Simulation summary

We ran PBEsol on a (10-11) slab of Fe3AlGe (roughly 8 angstroms thick, using the ordered phase's crystallographic axes, outermost aluminum atoms replaced by zinc) and found that its electron work function is 4.35 eV.

We ran HSE06 on a neutral Sn-on-Pt antisite (next to 3 Lu and 6 Sn) in LuPtSn (P31m) (27-atom cell, from the pure elements) (remark: doubtful: it includes the strain energy of another functional's geometry) and found that its E_f is 3.49 eV.

When Au substituting for Pd (site 1 of 3) in Ca6Pd5 (C2/m) (1 in 15) is calculated with r2SCAN+SOC (remark: doubtful: it includes the strain energy of another functional's geometry), the energy of substitution is -0.39 eV.

When a Pt-for-Pd substitution (Pt_Pd) (next to 5 Mn and 9 Pd) in Mn2Pd3 (I4/mmm) (6.67% Pt doping) is calculated with r2SCAN (remark: not the ground state; doubtful: the cells may differ in a second way, such as a distortion that only some of them made, so their differences needn't come from the stated change), the electronic density of states near the Fermi level (within about 0.4 eV) is 0.349 states/eV per atom and the near-EF spin polarization is -26.41 %.